Relaxed structures from a DFT study of an O vacancy near the interface of amorphous ZrO2 on amorphous SiO2

They can include metastable forms and reference structures, such as a clean host or a free molecule. Learned potentials proposed many of the starting structures, and made any amorphous part.

A periodic cell (O149Si35Zr40, charge -1, net moment 1 μB), relaxed in r2SCAN:
224
Lattice="11 0 0 0 11 0 0 0 24.5741" pbc="T T T"
O 7.182 3.773 0.235
Zr 8.022 7.386 0.204
Zr 3.3 10.874 0.16
Si 8.071 2.382 0.292
O 0.8 8.781 0.476
O 7.014 1.26 0.928
Zr 1.712 5.355 0.929
Zr 4.272 7.678 0.888
O 1.518 0.519 1.135
O 9.347 2.613 1.22
O 6.15 8.093 1.239
Zr 10.739 10.402 1.228
O 9.068 8.882 1.268
Zr 7.274 10.144 1.472
O 3.925 0.918 1.855
O 8.509 6.437 1.969
O 3.303 9.202 2.013
O 9.079 0.183 2.097
Zr 2.232 2.203 2.199
O 0.587 6.314 2.301
O 3.441 6.562 2.383
O 4.268 3.348 2.568
O 1.871 4.173 2.74
Zr 5.71 1.948 2.757
O 5.822 10.758 2.948
O 0.147 9.237 2.955
O 7.389 3.02 3.058
O 0.371 1.887 3.176
Zr 9.265 1.996 3.177
Zr 1.665 7.88 3.168
O 7.542 9.062 3.23
Zr 7.896 5.041 3.317
Zr 9.298 8.123 3.256
O 9.715 4.15 3.534
Zr 3.761 10.501 3.596
Zr 3.945 5.053 3.733
O 5.944 5.458 3.783
O 2.598 1.106 4.041
Zr 0.35 5.157 4.197
O 8.126 0.6 4.419
O 10.878 7.218 4.463
O 8.308 6.647 4.572
O 2.757 8.868 4.601
O 5.314 1.67 4.681
O 2.197 6.073 4.669
Zr 6.764 9.987 4.877
Zr 1.039 1.845 5.198
O 9.958 2.183 5.35
O 9.083 9.095 5.314
O 4.757 10.17 5.295
O 3.829 3.85 5.406
O 1.246 3.824 5.519
O 6.13 8.105 5.542
O 7.594 4.364 5.623
O 4.434 6.257 5.7
O 0.255 0.004 5.753
Zr 6.503 6.139 5.859
Zr 9.151 0.298 6.149
O 10.224 5.33 6.093
Zr 9.737 7.339 6.24
Zr 4.122 8.361 6.223
Zr 4.426 2.153 6.414
Zr 9.13 3.621 6.639
Zr 2.694 5.17 6.607
O 2.403 1.574 6.769
O 7.253 10.612 6.782
O 8.031 6.761 7.223
O 0.43 7.996 7.236
O 8.359 1.815 7.285
Zr 0.818 10.011 7.361
O 2.776 9.666 7.48
O 3.163 6.979 7.586
O 4.857 0.514 7.656
O 5.881 2.84 7.695
O 9.782 10.282 7.89
O 0.078 3.037 8.046
O 3.379 3.665 8.024
O 5.086 8.705 8.02
O 1.238 5.462 8.111
O 5.809 5.719 8.198
Zr 6.763 0.932 8.316
O 8.822 4.188 8.615
Zr 1.842 2.207 8.679
O 0.905 0.402 8.85
Zr 1.659 7.355 8.907
Zr 7.798 5.993 9.093
Zr 4 10.304 9.091
Zr 5.074 3.954 9.332
Zr 10.825 4.592 9.36
O 9.79 6.451 9.451
Zr 4.887 7.322 9.455
O 3.368 1.26 9.674
O 0.414 8.888 9.737
O 6.067 10.401 9.747
O 8.419 1.067 9.785
O 3.173 8.451 9.81
Zr 10.083 10.752 9.87
O 6.926 7.556 9.968
O 3.75 5.745 10.052
O 5.961 2.169 10.188
O 6.846 4.59 10.324
O 1.368 3.485 10.44
O 1.068 6.208 10.635
Zr 7.967 2.88 10.69
O 9.058 9.219 10.836
O 9.831 3.697 11.044
Zr 10.425 7.624 11.086
O 3.988 3.609 11.171
Zr 7.037 9.326 11.15
O 10.831 0.875 11.293
O 5.104 8.277 11.483
O 3.865 10.542 11.461
Zr 4.214 1.635 11.572
Zr 2.589 5.03 11.609
Zr 0.219 2.585 12.09
O 8.991 6.598 12.148
O 7.356 10.864 12.335
Si 4.182 9.265 12.391
O 2.368 1.873 12.537
O 7.911 2.401 12.587
O 0.413 7.834 12.773
O 5.475 1.567 13.085
Si 7.04 1.175 13.209
O 1.009 4.325 13.19
O 3.492 5.895 13.169
O 7.279 8.193 13.201
O 2.952 8.662 13.248
Si 8.421 7.06 13.559
O 5.226 9.729 13.587
Si 1.856 1.42 14.033
O 0.311 1.85 13.977
O 2.039 10.854 14.233
Si 0.097 7.602 14.329
Si 6.168 8.661 14.34
O 7.734 5.897 14.447
O 9.634 4.149 14.471
Si 4.317 6.039 14.539
O 9.496 7.832 14.508
Si 0.233 4.559 14.63
O 5.354 7.304 14.606
Si 2.355 9.341 14.604
O 7.465 0.909 14.747
O 5.07 4.615 14.784
O 0.424 6.137 14.889
O 2.773 2.2 15.097
O 1.011 8.644 15.15
Si 8.416 4.754 15.377
O 7.03 9.383 15.508
O 3.443 9.302 15.806
O 3.442 6.288 15.903
Si 7.628 10.862 15.942
O 7.215 3.81 15.963
O 0.679 3.864 16.02
Si 5.595 3.931 16.162
O 4.911 2.494 16.495
O 9.154 10.928 16.5
Si 3.362 2.03 16.589
O 9.18 5.386 16.655
O 3.079 0.531 17.092
O 0.258 1.444 17.108
O 6.738 0.32 17.205
Si 0.849 2.961 17.341
Si 3.36 9.965 17.279
O 5.076 4.881 17.393
Si 4.179 6.244 17.353
O 2.455 2.93 17.593
O 5.25 7.439 17.59
Si 9.959 0.665 17.708
O 4.717 9.904 18.086
Si 8.879 5.725 18.199
O 2.34 9.098 18.182
O 7.534 6.558 18.259
Si 6.167 10.438 18.412
O 9.117 1.815 18.523
O 3.075 6.492 18.509
O 0.1 3.517 18.677
Si 6.419 7.583 18.704
O 7.032 9.087 18.681
O 10.07 6.605 18.805
O 10.31 10.541 18.82
O 8.642 4.362 19.027
Si 2.57 7.874 19.23
Si 9.646 3.138 19.32
O 6.056 0.349 19.712
O 1.177 7.573 19.902
O 5.919 7.183 20.195
Si 10.647 7.237 20.167
O 3.602 8.326 20.409
Si 9.897 10.23 20.362
O 9.893 8.623 20.567
O 8.425 10.781 20.728
O 9.664 2.941 20.939
Si 7.036 0.563 20.958
O 7.22 2.149 21.094
O 10.948 0.024 21.305
Si 4.751 7.554 21.255
O 10.53 6.132 21.353
Si 8.368 2.922 21.928
O 4.087 6.219 21.882
O 7.817 4.393 22.319
O 6.291 10.992 22.26
O 5.406 8.502 22.406
O 0.959 7.741 22.652
Si 0.415 0.419 22.805
O 2.723 3.978 22.751
O 0.986 1.93 22.917
Si 10.864 6.525 22.902
Si 3.904 5.059 23.004
O 5.257 4.177 23.06
O 1.7 10.363 23.103
Si 6.106 9.727 23.215
O 8.556 2.106 23.321
Si 6.732 4.65 23.51
O 9.5 7.023 23.568
O 3.398 1.542 23.736
Si 2.219 2.716 23.729
Si 1.584 8.792 23.665
O 10.34 0.005 23.913
O 0.545 5.455 23.892
O 6.643 6.188 23.917
O 7.496 9.316 23.937
O 3.174 8.673 23.987
O 3.597 5.839 24.431
O 5.248 10.206 24.521

A periodic cell (O149Si35Zr40, charge -1, net moment 1 μB), relaxed in r2SCAN:
224
Lattice="11 0 0 0 11 0 0 0 24.5741" pbc="T T T"
O 5.298 10.121 0.019
O 7.071 3.72 0.078
Zr 3.333 10.841 0.1
Si 8.006 2.386 0.21
Zr 8.067 7.353 0.155
O 0.778 8.7 0.561
O 7.022 1.274 0.931
Zr 4.338 7.598 0.923
O 1.588 0.401 1.095
O 9.315 2.809 1.105
Zr 10.595 4.676 1.214
O 6.265 7.965 1.278
Zr 10.812 10.409 1.313
O 9.031 8.739 1.431
O 8.699 5.847 1.541
Zr 7.25 10.087 1.496
O 3.933 0.952 1.774
O 9.027 0.161 2.02
O 3.265 9.17 2.024
Zr 2.116 2.219 2.066
O 0.645 5.935 2.348
O 4.173 3.412 2.548
O 3.45 6.655 2.5
Zr 5.627 1.977 2.689
O 5.78 10.803 2.925
O 0.19 1.504 2.973
O 7.362 3.043 2.992
O 0.213 9.197 3.01
Zr 9.254 1.926 3.151
Zr 7.875 5.01 3.246
Zr 1.707 7.731 3.228
O 9.81 4.16 3.32
O 7.522 9.165 3.345
O 1.62 3.579 3.541
Zr 9.357 8.332 3.455
Zr 3.688 10.477 3.505
Zr 3.956 5.066 3.739
O 5.951 5.513 3.725
O 2.564 1.04 3.969
O 8.171 0.632 4.416
Zr 0.38 5.076 4.419
O 8.342 6.691 4.402
O 10.925 7.184 4.493
O 2.691 8.799 4.62
O 5.394 1.699 4.667
O 2.209 6.031 4.689
Zr 6.656 10.155 4.893
Zr 1.154 2.041 5.051
O 10 2.351 5.261
O 4.656 10.213 5.262
O 3.876 3.875 5.434
O 9.256 9.146 5.374
O 7.62 4.425 5.537
O 6.153 8.211 5.533
O 0.291 0.183 5.676
O 4.483 6.306 5.701
Zr 6.539 6.244 5.766
O 1.247 3.921 5.947
Zr 9.216 0.373 6.134
O 10.169 5.356 6.14
Zr 4.131 8.398 6.237
Zr 9.822 7.366 6.318
Zr 4.477 2.166 6.396
O 2.427 1.615 6.707
Zr 9.066 3.648 6.66
Zr 2.767 5.174 6.701
O 7.295 10.669 6.77
O 8.043 6.807 7.174
O 0.481 8.08 7.25
Zr 0.908 10.126 7.211
O 8.404 1.84 7.274
O 2.831 9.709 7.451
O 3.181 7.031 7.612
O 4.888 0.544 7.657
O 5.93 2.863 7.696
O 9.878 10.34 7.833
O 5.109 8.746 8.022
O 3.424 3.679 8.06
O 0.036 3.015 8.176
O 1.254 5.517 8.159
O 5.817 5.748 8.223
Zr 6.789 0.963 8.341
Zr 1.856 2.242 8.634
O 8.811 4.234 8.613
O 1.007 0.386 8.788
Zr 1.662 7.418 8.939
Zr 7.791 6.032 9.078
Zr 4.004 10.354 9.099
Zr 5.112 3.982 9.366
Zr 10.838 4.626 9.382
O 9.794 6.505 9.411
Zr 4.893 7.361 9.454
O 3.383 1.309 9.676
O 8.442 1.087 9.778
O 3.179 8.509 9.81
O 0.415 8.916 9.803
O 6.076 10.442 9.756
Zr 10.159 10.744 9.828
O 6.934 7.594 9.96
O 3.76 5.785 10.072
O 5.988 2.196 10.194
O 6.882 4.618 10.338
O 1.405 3.536 10.455
Zr 7.991 2.889 10.715
O 1.064 6.252 10.659
O 9.06 9.261 10.818
O 9.842 3.731 11.06
Zr 10.404 7.639 11.099
O 10.892 0.921 11.204
O 4.023 3.648 11.195
Zr 7.05 9.359 11.158
O 5.109 8.306 11.475
O 3.875 10.573 11.463
Zr 4.217 1.667 11.583
Zr 2.6 5.064 11.621
Zr 0.249 2.612 12.072
O 8.949 6.615 12.129
Si 4.177 9.285 12.385
O 7.358 10.87 12.374
O 2.379 1.89 12.538
O 7.925 2.4 12.608
O 0.379 7.824 12.791
O 5.482 1.587 13.092
Si 7.041 1.186 13.242
O 1.009 4.339 13.198
O 3.486 5.903 13.208
O 7.257 8.2 13.209
O 2.928 8.67 13.21
Si 8.387 7.05 13.553
O 5.204 9.735 13.599
O 0.307 1.854 13.948
Si 1.849 1.415 14.023
O 2.004 10.846 14.197
Si 0.067 7.588 14.346
O 7.707 5.87 14.422
Si 6.151 8.671 14.354
O 9.632 4.152 14.483
O 9.464 7.801 14.518
Si 0.231 4.556 14.64
Si 4.316 6.04 14.578
O 5.346 7.312 14.635
Si 2.32 9.334 14.571
O 7.443 0.922 14.789
O 5.069 4.613 14.809
O 0.419 6.133 14.914
O 2.776 2.167 15.093
O 0.979 8.649 15.142
Si 8.403 4.754 15.377
O 7.016 9.394 15.518
O 3.407 9.284 15.767
O 0.686 3.842 16.017
O 7.215 3.802 15.973
O 3.454 6.277 15.952
Si 7.647 10.856 15.965
Si 5.595 3.906 16.175
O 4.934 2.449 16.47
O 9.197 10.897 16.46
Si 3.382 1.995 16.578
O 9.151 5.418 16.645
O 3.089 0.504 17.093
O 0.3 1.407 17.085
Si 3.364 9.934 17.245
O 6.832 0.29 17.287
Si 0.882 2.927 17.327
O 5.055 4.817 17.425
Si 4.183 6.199 17.406
O 2.488 2.912 17.575
Si 9.989 0.637 17.678
O 5.291 7.354 17.656
O 4.77 9.846 17.95
Si 8.929 5.712 18.21
O 2.363 9.079 18.18
O 7.596 6.54 18.388
Si 6.172 10.38 18.43
O 9.138 1.804 18.452
O 3.071 6.477 18.55
O 0.149 3.469 18.673
O 10.172 6.567 18.763
Si 6.431 7.522 18.794
O 7.018 9.034 18.755
O 10.319 10.538 18.821
O 8.71 4.336 19.019
Si 9.687 3.091 19.288
Si 2.592 7.878 19.258
O 5.966 0.257 19.749
O 1.208 7.614 19.978
Si 10.673 7.224 20.145
O 5.909 7.111 20.272
O 3.654 8.363 20.393
Si 9.869 10.197 20.35
O 9.872 8.587 20.515
O 8.38 10.727 20.682
O 9.691 2.831 20.895
Si 6.993 0.501 20.956
O 7.213 2.085 21.053
O 10.512 6.127 21.33
Si 4.722 7.534 21.298
O 10.883 10.954 21.352
Si 8.388 2.837 21.867
O 3.945 6.255 21.894
O 7.878 4.326 22.219
O 6.301 10.964 22.303
O 5.405 8.48 22.444
Si 0.417 0.323 22.837
O 5.269 4.234 22.837
O 1.017 1.828 22.904
Si 10.758 6.475 22.901
O 1.115 7.408 22.868
O 2.697 4.026 22.966
Si 3.911 5.104 23.067
O 1.648 10.191 23.099
Si 6.133 9.687 23.249
O 8.56 2.041 23.281
Si 6.738 4.641 23.341
O 9.529 7.343 23.437
O 3.424 1.453 23.603
O 6.811 6.182 23.727
Si 2.226 2.636 23.777
Si 1.591 8.647 23.763
O 10.898 5.206 23.904
O 7.533 9.309 23.972
O 10.369 10.971 23.999
O 3.188 8.623 24.074
O 3.981 5.918 24.468

A periodic cell (O149Si35Zr40, charge -2), relaxed in r2SCAN:
224
Lattice="11 0 0 0 11 0 0 0 24.5741" pbc="T T T"
Zr 3.332 0.115 0.035
O 7.198 3.808 0.193
Zr 8.059 7.394 0.208
Si 8.072 2.411 0.273
O 0.789 8.708 0.513
O 7.015 1.297 0.915
Zr 4.294 7.769 0.93
Zr 1.829 5.282 1.012
O 9.349 2.656 1.189
O 1.581 0.313 1.253
O 6.178 8.077 1.255
O 9.064 8.886 1.285
Zr 10.78 10.378 1.254
Zr 7.292 10.172 1.472
O 4.002 0.968 1.799
Zr 2.26 2.271 1.964
O 8.512 6.441 1.978
O 9.084 0.201 2.072
O 3.306 9.117 2.155
O 0.625 6.319 2.336
O 3.327 6.556 2.323
O 4.313 3.432 2.495
Zr 5.714 1.995 2.733
O 1.935 4.232 2.908
O 5.833 10.796 2.944
O 7.399 3.06 3.026
O 0.127 9.22 2.997
O 0.347 1.886 3.078
Zr 9.29 2.017 3.134
O 7.539 9.089 3.235
Zr 7.891 5.057 3.324
Zr 1.663 7.902 3.262
Zr 9.29 8.133 3.269
O 9.723 4.188 3.547
Zr 3.745 10.563 3.551
Zr 3.917 5.069 3.732
O 5.935 5.501 3.774
O 2.654 1.169 4.013
Zr 0.369 5.179 4.192
O 8.132 0.625 4.396
O 10.872 7.231 4.492
O 8.301 6.678 4.585
O 5.353 1.719 4.677
O 2.197 6.151 4.727
O 2.654 8.946 4.708
Zr 6.75 10.034 4.857
Zr 1.08 1.911 5.055
O 9.967 2.224 5.314
O 9.099 9.121 5.312
O 4.737 10.198 5.256
O 3.831 3.881 5.406
O 6.126 8.151 5.537
O 0.268 0.075 5.636
O 1.241 3.863 5.562
O 7.588 4.393 5.618
O 4.438 6.298 5.703
Zr 6.502 6.18 5.84
Zr 9.168 0.342 6.105
O 10.213 5.37 6.132
Zr 4.121 8.397 6.222
Zr 9.735 7.375 6.258
Zr 4.417 2.157 6.382
Zr 9.144 3.65 6.604
Zr 2.696 5.203 6.616
O 2.388 1.575 6.734
O 7.269 10.64 6.767
O 8.015 6.799 7.229
O 0.447 8.063 7.233
Zr 0.881 10.081 7.211
O 8.371 1.841 7.264
O 2.803 9.674 7.495
O 4.856 0.527 7.646
O 3.186 7.002 7.614
O 5.872 2.847 7.684
O 9.853 10.303 7.823
O 3.37 3.675 8.021
O 5.098 8.727 8.018
O 0.084 3.053 8.069
O 1.234 5.512 8.11
O 5.801 5.722 8.203
Zr 6.774 0.948 8.287
Zr 1.847 2.21 8.636
O 8.829 4.203 8.6
O 0.954 0.379 8.783
Zr 1.651 7.413 8.896
Zr 7.791 5.99 9.08
Zr 4.005 10.331 9.095
Zr 5.078 3.955 9.322
Zr 10.833 4.615 9.348
Zr 4.881 7.336 9.44
O 9.778 6.469 9.456
O 3.372 1.285 9.677
O 6.074 10.415 9.737
O 8.427 1.052 9.756
O 3.176 8.476 9.821
O 0.409 8.899 9.797
Zr 10.135 10.721 9.808
O 6.919 7.552 9.971
O 3.761 5.755 10.061
O 5.967 2.17 10.185
O 6.856 4.577 10.312
O 1.384 3.515 10.438
O 1.069 6.233 10.626
Zr 7.986 2.864 10.662
O 9.058 9.226 10.815
O 9.837 3.707 11.032
Zr 10.417 7.619 11.098
Zr 7.045 9.336 11.124
O 10.867 0.9 11.202
O 3.998 3.624 11.177
O 5.112 8.295 11.484
O 3.874 10.564 11.465
Zr 4.232 1.655 11.565
Zr 2.59 5.047 11.589
Zr 0.233 2.59 12.053
O 8.98 6.599 12.172
Si 4.185 9.28 12.385
O 7.344 10.848 12.35
O 2.377 1.876 12.532
O 7.94 2.377 12.565
O 0.413 7.807 12.788
O 5.492 1.587 13.088
Si 7.051 1.174 13.207
O 0.983 4.326 13.192
O 3.476 5.895 13.18
O 7.272 8.202 13.212
O 2.945 8.671 13.231
Si 8.411 7.072 13.578
O 5.207 9.74 13.603
O 0.3 1.837 13.941
Si 1.846 1.417 14.015
O 2.021 10.851 14.229
Si 0.092 7.588 14.341
Si 6.155 8.67 14.34
O 9.608 4.155 14.494
O 7.724 5.92 14.484
Si 4.306 6.045 14.543
O 9.495 7.84 14.524
Si 0.213 4.549 14.63
O 5.34 7.311 14.61
Si 2.348 9.338 14.591
O 7.474 0.912 14.753
O 5.066 4.623 14.794
O 0.407 6.124 14.916
O 2.756 2.19 15.092
O 1.015 8.632 15.153
Si 8.406 4.772 15.407
O 7.014 9.388 15.516
O 3.437 9.3 15.792
O 3.436 6.29 15.913
Si 7.63 10.86 15.946
O 0.659 3.831 16.011
O 7.205 3.824 15.988
Si 5.583 3.933 16.17
O 4.903 2.489 16.485
O 9.16 10.9 16.501
Si 3.354 2.023 16.579
O 9.174 5.4 16.687
O 3.081 0.525 17.088
O 0.263 1.409 17.117
O 6.759 0.319 17.225
Si 0.839 2.935 17.334
Si 3.361 9.959 17.266
O 5.05 4.866 17.407
Si 4.167 6.238 17.365
O 2.446 2.92 17.585
O 5.252 7.419 17.606
Si 9.963 0.626 17.717
O 4.729 9.892 18.052
Si 8.87 5.703 18.239
O 2.342 9.098 18.175
O 7.524 6.533 18.31
Si 6.17 10.423 18.416
O 9.119 1.779 18.521
O 3.062 6.493 18.518
O 0.089 3.496 18.666
Si 6.409 7.569 18.731
O 7.03 9.069 18.685
O 10.304 10.503 18.834
O 10.056 6.559 18.886
O 8.622 4.316 19.022
Si 2.562 7.88 19.236
Si 9.642 3.105 19.315
O 6.035 0.313 19.728
O 1.166 7.586 19.9
O 5.899 7.185 20.22
Si 10.657 7.213 20.231
O 3.597 8.341 20.405
Si 9.888 10.206 20.384
O 9.891 8.601 20.61
O 8.405 10.748 20.72
O 9.673 2.915 20.931
Si 7.024 0.543 20.968
O 7.227 2.13 21.066
O 10.921 0.025 21.319
Si 4.729 7.572 21.277
O 10.598 6.115 21.423
Si 8.367 2.909 21.908
O 4.047 6.246 21.902
O 7.82 4.388 22.266
O 6.299 10.999 22.286
O 5.385 8.527 22.414
O 1.024 7.74 22.685
Si 0.411 0.411 22.82
O 2.738 3.987 22.835
O 1.026 1.903 22.935
O 5.27 4.227 23.046
Si 3.903 5.088 23.038
Si 10.944 6.522 22.978
O 1.681 10.349 23.11
O 3.571 1.466 23.221
Si 6.096 9.735 23.244
O 8.55 2.106 23.303
Si 6.756 4.686 23.468
O 9.562 7.023 23.61
Si 2.388 2.573 23.677
Si 1.607 8.802 23.724
O 6.702 6.23 23.841
O 10.346 0.011 23.94
O 7.497 9.316 23.941
O 0.624 5.474 23.985
O 3.188 8.704 24.051
O 3.624 5.875 24.466
O 5.252 10.2 24.562

A periodic cell (O149Si35Zr40, charge +2), relaxed in HSE06:
224
Lattice="11 0 0 0 11 0 0 0 24.5741" pbc="T T T"
Si 8.028 2.511 0.155
Zr 8.064 7.331 0.239
Zr 3.277 10.484 0.412
O 1.212 3.472 0.589
O 1.047 8.948 0.631
O 1.668 0.577 0.93
O 6.995 1.433 0.853
Zr 4.384 7.439 0.955
O 9.298 2.926 1.112
O 6.308 7.772 1.198
Zr 10.406 4.845 1.294
O 9.123 8.806 1.265
Zr 7.313 10.191 1.405
Zr 10.86 10.57 1.383
O 3.954 1.007 1.701
O 8.977 0.252 1.881
O 8.678 6.13 1.893
O 3.494 9.321 2.009
Zr 2.175 2.21 2.105
O 0.615 5.928 2.31
O 4.096 3.44 2.541
O 3.401 6.709 2.525
Zr 5.624 2.026 2.657
O 0.133 1.35 2.756
O 5.887 10.853 2.866
O 0.158 9.171 2.97
Zr 9.24 1.936 3.121
O 7.349 3.036 3.067
O 9.809 4.195 3.236
O 7.553 9.098 3.15
Zr 1.659 7.751 3.348
Zr 9.329 8.187 3.299
O 1.452 3.458 3.503
Zr 7.832 5.011 3.503
Zr 3.847 10.599 3.629
Zr 3.972 5.101 3.792
O 5.929 5.515 3.771
O 2.461 1.009 3.86
O 8.226 0.588 4.344
Zr 0.382 5.041 4.431
O 10.925 7.167 4.431
O 5.074 1.62 4.527
O 8.352 6.705 4.542
O 2.758 8.879 4.549
O 2.186 6.024 4.667
Zr 6.827 9.963 4.858
Zr 1.156 2.006 5.101
O 10.04 2.358 5.172
O 9.137 9.113 5.235
O 4.832 10.127 5.252
O 3.852 3.879 5.403
O 7.664 4.438 5.584
O 6.193 8.105 5.562
O 0.298 0.166 5.684
O 4.457 6.288 5.726
O 1.257 3.917 5.911
Zr 6.519 6.191 6.003
Zr 9.223 0.368 6.097
O 10.171 5.362 6.082
Zr 9.752 7.382 6.245
Zr 4.15 8.38 6.26
Zr 4.448 2.182 6.42
O 2.429 1.627 6.683
Zr 9.18 3.627 6.729
Zr 2.755 5.16 6.733
O 7.316 10.671 6.692
O 8.413 1.842 7.2
O 0.439 8.062 7.169
Zr 0.879 10.089 7.234
O 8.088 6.828 7.255
O 2.822 9.712 7.416
O 4.886 0.538 7.614
O 5.928 2.848 7.641
O 3.128 7.032 7.565
O 9.844 10.316 7.772
O 3.437 3.643 8.02
O 5.1 8.7 8.001
O 0.027 3.055 8.1
O 1.251 5.5 8.152
O 5.877 5.745 8.153
Zr 6.78 0.954 8.3
O 8.835 4.256 8.591
O 0.932 0.425 8.733
Zr 1.834 2.227 8.661
Zr 1.632 7.412 8.9
Zr 7.832 6.038 9.149
Zr 4.026 10.329 9.078
Zr 5.135 3.959 9.359
Zr 10.842 4.618 9.409
O 9.815 6.464 9.471
Zr 4.883 7.346 9.484
O 3.35 1.254 9.634
O 8.426 1.086 9.711
O 0.404 8.919 9.701
O 6.077 10.427 9.696
O 3.176 8.482 9.757
Zr 10.112 10.753 9.787
O 3.831 5.731 10.03
O 6.909 7.575 9.962
O 5.987 2.179 10.127
O 6.89 4.586 10.305
O 1.394 3.498 10.405
O 1.109 6.26 10.639
Zr 7.978 2.845 10.724
O 9.053 9.255 10.763
O 9.839 3.66 11.018
O 4.003 3.598 11.123
Zr 10.431 7.678 11.099
Zr 7.047 9.353 11.143
O 10.861 0.904 11.151
O 5.096 8.314 11.44
O 3.873 10.55 11.43
Zr 4.189 1.631 11.567
Zr 2.611 5.036 11.599
Zr 0.254 2.562 12.069
O 9.004 6.642 12.117
O 7.355 10.877 12.302
Si 4.181 9.281 12.385
O 2.374 1.874 12.519
O 7.903 2.381 12.594
O 0.391 7.943 12.755
O 5.47 1.561 13.032
O 0.989 4.323 13.125
O 3.502 5.861 13.143
Si 7.025 1.157 13.221
O 7.266 8.193 13.153
O 2.97 8.655 13.248
Si 8.422 7.079 13.539
O 5.239 9.731 13.563
O 0.319 1.818 13.916
Si 1.865 1.396 14.021
O 2.057 10.834 14.177
Si 0.082 7.653 14.308
Si 6.165 8.644 14.315
O 7.753 5.915 14.426
O 9.634 4.171 14.492
Si 4.316 6.024 14.53
O 9.484 7.87 14.479
Si 0.23 4.589 14.581
O 5.343 7.294 14.566
Si 2.362 9.335 14.608
O 7.428 0.864 14.751
O 5.069 4.607 14.779
O 0.419 6.168 14.79
O 2.787 2.153 15.082
O 1.006 8.661 15.147
Si 8.418 4.792 15.395
O 7.041 9.337 15.479
O 3.416 9.301 15.832
O 0.744 3.902 15.943
O 3.424 6.284 15.874
Si 7.624 10.81 15.943
O 7.211 3.86 15.981
Si 5.585 3.929 16.165
O 4.931 2.47 16.467
O 9.158 10.889 16.485
Si 3.385 1.999 16.577
O 9.173 5.446 16.671
O 0.264 1.48 16.981
O 3.072 0.516 17.111
O 6.731 0.214 17.216
Si 0.886 2.978 17.251
Si 4.111 6.211 17.347
Si 3.314 9.946 17.316
O 5.007 4.852 17.386
O 2.477 2.929 17.546
Si 9.983 0.708 17.619
O 5.178 7.398 17.629
O 4.662 9.878 18.14
Si 8.855 5.758 18.218
O 2.274 9.072 18.208
O 7.454 6.481 18.298
O 9.106 1.876 18.356
Si 6.134 10.366 18.432
O 2.979 6.464 18.481
O 0.14 3.523 18.59
Si 6.342 7.507 18.744
O 6.962 9.006 18.752
O 10.415 10.708 18.827
O 9.98 6.717 18.853
O 8.719 4.39 19.056
Si 9.691 3.128 19.207
Si 2.502 7.832 19.238
O 6.078 0.302 19.722
O 1.154 7.484 20.022
O 5.833 7.081 20.23
Si 10.575 7.351 20.192
O 3.546 8.292 20.404
Si 10 10.386 20.355
O 9.97 8.791 20.573
O 8.523 10.903 20.718
O 9.753 2.78 20.808
Si 7.071 0.553 20.935
O 7.218 2.14 21.102
Si 4.676 7.525 21.262
O 0.059 0.083 21.375
O 10.235 6.384 21.468
Si 8.478 2.844 21.805
O 3.934 6.264 21.97
O 8.075 4.372 22.104
O 6.392 10.946 22.263
O 5.361 8.504 22.378
O 5.463 4.306 22.692
Si 0.585 0.364 22.867
Si 10.908 6.121 22.889
O 1.21 1.897 22.976
O 0.444 4.587 22.989
O 2.929 3.942 23.107
Si 4.096 5.078 23.063
O 1.024 7.319 23.061
O 1.815 10.175 23.095
Si 6.931 4.758 23.169
Si 6.123 9.675 23.177
O 8.657 2.126 23.269
Si 1.456 3.421 23.525
O 7.067 6.321 23.455
Si 1.646 8.613 23.766
O 10.529 0.015 24.013
O 7.497 9.232 23.953
O 3.234 8.433 24.111
O 9.929 6.183 24.213
O 4.224 5.778 24.52
O 5.277 10.195 24.49
O 7.218 3.924 24.555
